Computed values

formula	system	method	total magnetic moment per atom [μB per atom]
Fe3SnGe	(10-11) film, about 8 Å thick (on the ordered crystal's own axes), with Ru for the outermost Fe	BLYP	1.00